{"compound": "ZnSe1−xTex (x = 0.9375)/HgxMg1−xSe (x = 0.25) (substrate: CdSe(001))", "method": "HSE06+SOC", "band offset CBM(Hg0.25Mg0.75Se) − CBM(ZnSe0.0625Te0.9375) [eV]": -0.851, "band offset VBM(ZnSe0.0625Te0.9375) − VBM(Hg0.25Mg0.75Se) [eV]": 1.081, "theoretical E_g(ZnSe0.0625Te0.9375) [eV]": 1.858, "theoretical E_g(Hg0.25Mg0.75Se) [eV]": 2.088}
{"compound": "In0.125Ga0.875As0.625P0.375/InxAl1−xP (x = 0.3125) (substrate: In0.3125Al0.6875P(001))", "method": "HSE06+SOC", "band offset CBM(In0.3125Al0.6875P) − CBM(In0.125Ga0.875As0.625P0.375) [eV]": -0.116, "band offset VBM(In0.125Ga0.875As0.625P0.375) − VBM(In0.3125Al0.6875P) [eV]": 0.728, "theoretical E_g(In0.125Ga0.875As0.625P0.375) [eV]": 1.574, "theoretical E_g(In0.3125Al0.6875P) [eV]": 2.186}
{"compound": "Si1−xGex (x = 0.53125)/Si1−xGex (x = 0.40625) (substrate: Ge(001))", "method": "HSE06+SOC", "band offset CBM(Si0.59375Ge0.40625) − CBM(Si0.46875Ge0.53125) [eV]": -0.123, "band offset VBM(Si0.46875Ge0.53125) − VBM(Si0.59375Ge0.40625) [eV]": 0.056, "theoretical E_g(Si0.46875Ge0.53125) [eV]": 0.681, "theoretical E_g(Si0.59375Ge0.40625) [eV]": 0.614}
{"compound": "CdxMg1−xSe (x = 0.625)/Hg0.625Zn0.375S0.1875Se0.625Te0.1875 (substrate: InP(001))", "method": "HSE06+SOC", "band offset CBM(Hg0.625Zn0.375S0.1875Se0.625Te0.1875) − CBM(Cd0.625Mg0.375Se) [eV]": -0.830, "band offset VBM(Cd0.625Mg0.375Se) − VBM(Hg0.625Zn0.375S0.1875Se0.625Te0.1875) [eV]": -0.697, "theoretical E_g(Cd0.625Mg0.375Se) [eV]": 2.056, "theoretical E_g(Hg0.625Zn0.375S0.1875Se0.625Te0.1875) [eV]": 0.529}
{"compound": "LaxBi1−xScO3 (x = 0.5)/Ba0.5Pb0.5Zr0.5Sn0.5O3 (substrate: Ba0.5Pb0.5Zr0.5Sn0.5O3(001))", "method": "a dielectric-dependent hybrid+SOC", "remark": "this method failed a lab check: barrier for electrons", "band offset CBM(Ba0.5Pb0.5Zr0.5Sn0.5O3) − CBM(La0.5Bi0.5ScO3) [eV]": 0.002}
{"compound": "GaAs0.6875P0.3125/AlAs0.0625P0.9375 on GaAs(001)", "method": "HSE06+SOC", "band offset CBM(AlAs0.0625P0.9375) − CBM(GaAs0.6875P0.3125) [eV]": -0.469, "band offset VBM(GaAs0.6875P0.3125) − VBM(AlAs0.0625P0.9375) [eV]": 0.790, "theoretical E_g(GaAs0.6875P0.3125) [eV]": 1.550, "theoretical E_g(AlAs0.0625P0.9375) [eV]": 1.871}
{"compound": "AlN/In0.0625Al0.625Ga0.3125N (substrate: AlN(10−10))", "method": "HSE06+SOC", "band offset CBM(In0.0625Al0.625Ga0.3125N) − CBM(AlN) [eV]": -0.815, "theoretical E_g(AlN) [eV]": 5.635, "theoretical E_g(In0.0625Al0.625Ga0.3125N) [eV]": 4.453}
{"compound": "Al0.9375Ga0.0625As0.375P0.625/GaAs on GaAs(110)", "method": "HSE06+SOC", "band offset CBM(GaAs) − CBM(Al0.9375Ga0.0625As0.375P0.625) [eV]": 0.059, "band offset VBM(Al0.9375Ga0.0625As0.375P0.625) − VBM(GaAs) [eV]": -0.743, "theoretical E_g(Al0.9375Ga0.0625As0.375P0.625) [eV]": 1.989, "theoretical E_g(GaAs) [eV]": 1.304}
{"compound": "Zn0.375Cd0.375Mg0.25Se/Cd0.625Mg0.375S0.5Se0.5 (substrate: InP(110))", "method": "HSE06+SOC", "band offset CBM(Cd0.625Mg0.375S0.5Se0.5) − CBM(Zn0.375Cd0.375Mg0.25Se) [eV]": -0.063, "band offset VBM(Zn0.375Cd0.375Mg0.25Se) − VBM(Cd0.625Mg0.375S0.5Se0.5) [eV]": 0.310, "theoretical E_g(Zn0.375Cd0.375Mg0.25Se) [eV]": 2.127, "theoretical E_g(Cd0.625Mg0.375S0.5Se0.5) [eV]": 2.374}
{"compound": "In0.125Al0.875P/AlAs0.1875P0.8125 on GaP(001)", "method": "HSE06+SOC", "band offset CBM(AlAs0.1875P0.8125) − CBM(In0.125Al0.875P) [eV]": -0.054, "band offset VBM(In0.125Al0.875P) − VBM(AlAs0.1875P0.8125) [eV]": -0.011, "theoretical E_g(In0.125Al0.875P) [eV]": 2.093, "theoretical E_g(AlAs0.1875P0.8125) [eV]": 2.029}
{"compound": "Ge/ZnxCd1−xSe (x = 0.9375) (substrate: Al0.1875Ga0.8125As(110))", "method": "HSE06+SOC", "remark": "this method failed a lab check: barrier for electrons", "band offset CBM(Zn0.9375Cd0.0625Se) − CBM(Ge) [eV]": 0.019}
{"compound": "Al0.3125Ga0.6875N/Al0.4375Ga0.5625N on GaN(0001)", "method": "HSE06+SOC", "band offset CBM(Al0.4375Ga0.5625N) − CBM(Al0.3125Ga0.6875N) [eV]": 0.167, "theoretical E_g(Al0.3125Ga0.6875N) [eV]": 3.795, "theoretical E_g(Al0.4375Ga0.5625N) [eV]": 4.003}
{"compound": "Hg0.3125Zn0.3125Cd0.375S0.1875Se0.8125/Cd0.0625Mg0.9375S0.75Te0.25 (substrate: InP(001))", "method": "HSE06+SOC", "band offset CBM(Cd0.0625Mg0.9375S0.75Te0.25) − CBM(Hg0.3125Zn0.3125Cd0.375S0.1875Se0.8125) [eV]": 1.527, "band offset VBM(Hg0.3125Zn0.3125Cd0.375S0.1875Se0.8125) − VBM(Cd0.0625Mg0.9375S0.75Te0.25) [eV]": 0.353, "theoretical E_g(Hg0.3125Zn0.3125Cd0.375S0.1875Se0.8125) [eV]": 1.094, "theoretical E_g(Cd0.0625Mg0.9375S0.75Te0.25) [eV]": 2.974}
{"compound": "β-AlGaO3/β-(AlxGa1−x)2O3 (x = 0.25) (substrate: β-AlGaO3(−201))", "method": "a dielectric-dependent hybrid+SOC", "band offset CBM(β-Al0.5Ga1.5O3) − CBM(β-AlGaO3) [eV]": -0.518, "theoretical E_g(β-AlGaO3) [eV]": 6.335, "theoretical E_g(β-Al0.5Ga1.5O3) [eV]": 5.650}
{"compound": "HgxZn1−xTe (x = 0.6875)/CdTe (substrate: CdTe(001))", "method": "HSE06+SOC", "band offset CBM(CdTe) − CBM(Hg0.6875Zn0.3125Te) [eV]": 0.696, "band offset VBM(Hg0.6875Zn0.3125Te) − VBM(CdTe) [eV]": 0.394, "theoretical E_g(Hg0.6875Zn0.3125Te) [eV]": 0.176, "theoretical E_g(CdTe) [eV]": 1.266}
{"compound": "GaP1−xSbx (x = 0.75)/CdS1−xSex (x = 0.125) (substrate: ZnS0.375Te0.625(110))", "method": "HSE06+SOC", "remark": "this method failed a lab check: barrier for electrons", "band offset CBM(CdS0.875Se0.125) − CBM(GaP0.25Sb0.75) [eV]": -0.718}
{"compound": "KNbO3/BiInO3 (substrate: BiInO3(001))", "method": "a dielectric-dependent hybrid+SOC", "remark": "this method failed a lab check: barrier for electrons", "band offset CBM(BiInO3) − CBM(KNbO3) [eV]": 0.952}
{"compound": "In0.375Al0.625As0.1875Sb0.8125/InxGa1−xSb (x = 0.6875) (substrate: InAs0.5Sb0.5(001))", "method": "HSE06+SOC", "band offset CBM(In0.6875Ga0.3125Sb) − CBM(In0.375Al0.625As0.1875Sb0.8125) [eV]": -0.494, "band offset VBM(In0.375Al0.625As0.1875Sb0.8125) − VBM(In0.6875Ga0.3125Sb) [eV]": -0.349, "theoretical E_g(In0.375Al0.625As0.1875Sb0.8125) [eV]": 0.976, "theoretical E_g(In0.6875Ga0.3125Sb) [eV]": 0.133}
{"compound": "In0.375Al0.625As0.625P0.375/AlxGa1−xAs (x = 0.5625) (substrate: GaAs(001))", "method": "HSE06+SOC", "band offset CBM(Al0.5625Ga0.4375As) − CBM(In0.375Al0.625As0.625P0.375) [eV]": 0.166, "band offset VBM(In0.375Al0.625As0.625P0.375) − VBM(Al0.5625Ga0.4375As) [eV]": -0.093, "theoretical E_g(In0.375Al0.625As0.625P0.375) [eV]": 1.883, "theoretical E_g(Al0.5625Ga0.4375As) [eV]": 1.956}
{"compound": "Hg0.1875Mg0.8125S0.9375Se0.0625/MgS (substrate: GaAs(001))", "method": "HSE06+SOC", "band offset CBM(MgS) − CBM(Hg0.1875Mg0.8125S0.9375Se0.0625) [eV]": 0.860, "band offset VBM(Hg0.1875Mg0.8125S0.9375Se0.0625) − VBM(MgS) [eV]": 0.609, "theoretical E_g(Hg0.1875Mg0.8125S0.9375Se0.0625) [eV]": 3.065, "theoretical E_g(MgS) [eV]": 4.534}
{"compound": "Si0.0625Ge0.9375/Si0.53125Ge0.46875 on Si0.25Ge0.75(001)", "method": "HSE06+SOC", "band offset CBM(Si0.53125Ge0.46875) − CBM(Si0.0625Ge0.9375) [eV]": -0.338, "band offset VBM(Si0.0625Ge0.9375) − VBM(Si0.53125Ge0.46875) [eV]": 0.367, "theoretical E_g(Si0.0625Ge0.9375) [eV]": 0.778, "theoretical E_g(Si0.53125Ge0.46875) [eV]": 0.807}
{"compound": "In0.1875Al0.4375Ga0.375N/GaN (substrate: GaN(0001))", "method": "HSE06+SOC", "band offset CBM(GaN) − CBM(In0.1875Al0.4375Ga0.375N) [eV]": 0.012, "theoretical E_g(In0.1875Al0.4375Ga0.375N) [eV]": 3.272, "theoretical E_g(GaN) [eV]": 3.223}
{"compound": "ZnxCd1−xSe (x = 0.6875)/ZnxCd1−xS (x = 0.25) (substrate: GaAs(110))", "method": "HSE06+SOC", "band offset CBM(Zn0.25Cd0.75S) − CBM(Zn0.6875Cd0.3125Se) [eV]": -0.271, "band offset VBM(Zn0.6875Cd0.3125Se) − VBM(Zn0.25Cd0.75S) [eV]": 0.667, "theoretical E_g(Zn0.6875Cd0.3125Se) [eV]": 1.893, "theoretical E_g(Zn0.25Cd0.75S) [eV]": 2.290}
{"compound": "Ge/Hg0.3125Mg0.6875S on Ge(110)", "method": "HSE06+SOC", "remark": "this method failed a lab check: barrier for electrons", "band offset CBM(Hg0.3125Mg0.6875S) − CBM(Ge) [eV]": -0.232}
{"compound": "BiScO3/SrHfxSn1−xO3 (x = 0.5) (substrate: Ba0.5Pb0.5SnO3(001))", "method": "a dielectric-dependent hybrid+SOC", "remark": "this method failed a lab check: barrier for electrons", "band offset CBM(SrHf0.5Sn0.5O3) − CBM(BiScO3) [eV]": 1.906}
{"compound": "Ge/Si1−xGex (x = 0.21875) (substrate: Si0.75Ge0.25(001))", "method": "HSE06+SOC", "band offset CBM(Si0.78125Ge0.21875) − CBM(Ge) [eV]": -0.370, "band offset VBM(Ge) − VBM(Si0.78125Ge0.21875) [eV]": 0.810, "theoretical E_g(Ge) [eV]": 0.583, "theoretical E_g(Si0.78125Ge0.21875) [eV]": 1.023}
{"compound": "AlxGa1−xSb (x = 0.5625)/AlAs1−xSbx (x = 0.8125) (substrate: GaSb(001))", "method": "HSE06+SOC", "band offset CBM(AlAs0.1875Sb0.8125) − CBM(Al0.5625Ga0.4375Sb) [eV]": -0.087, "band offset VBM(Al0.5625Ga0.4375Sb) − VBM(AlAs0.1875Sb0.8125) [eV]": 0.295, "theoretical E_g(Al0.5625Ga0.4375Sb) [eV]": 1.232, "theoretical E_g(AlAs0.1875Sb0.8125) [eV]": 1.441}
{"compound": "AlN/AlxGa1−xN (x = 0.5625) (substrate: AlN(10−10))", "method": "HSE06+SOC", "band offset CBM(Al0.5625Ga0.4375N) − CBM(AlN) [eV]": -0.636, "theoretical E_g(AlN) [eV]": 5.635, "theoretical E_g(Al0.5625Ga0.4375N) [eV]": 4.590}
{"compound": "InAs/InAs1−xPx (x = 0.1875) (substrate: InAs0.8125P0.1875(001))", "method": "HSE06+SOC", "band offset CBM(InAs0.8125P0.1875) − CBM(InAs) [eV]": 0.086, "band offset VBM(InAs) − VBM(InAs0.8125P0.1875) [eV]": 0.093, "theoretical E_g(InAs) [eV]": 0.306, "theoretical E_g(InAs0.8125P0.1875) [eV]": 0.484}
{"compound": "LaxBi1−xInO3 (x = 0.5)/PbZrO3 (substrate: La0.5Bi0.5InO3(001))", "method": "a dielectric-dependent hybrid+SOC", "remark": "this method failed a lab check: barrier for electrons", "band offset CBM(PbZrO3) − CBM(La0.5Bi0.5InO3) [eV]": -0.173}
{"compound": "Si1−xGex (x = 0.25)/Si1−xGex (x = 0.65625) (substrate: Si0.5625Ge0.4375(001))", "method": "HSE06+SOC", "band offset CBM(Si0.34375Ge0.65625) − CBM(Si0.75Ge0.25) [eV]": 0.311, "band offset VBM(Si0.75Ge0.25) − VBM(Si0.34375Ge0.65625) [eV]": -0.341, "theoretical E_g(Si0.75Ge0.25) [eV]": 0.910, "theoretical E_g(Si0.34375Ge0.65625) [eV]": 0.879}
{"compound": "CaxPb1−xHfO3 (x = 0.5)/Y0.5Bi0.5Sc0.75Lu0.25O3 (substrate: Y0.5Bi0.5Sc0.75Lu0.25O3(001))", "method": "a dielectric-dependent hybrid+SOC", "remark": "this method failed a lab check: barrier for electrons", "band offset CBM(Y0.5Bi0.5Sc0.75Lu0.25O3) − CBM(Ca0.5Pb0.5HfO3) [eV]": -0.301}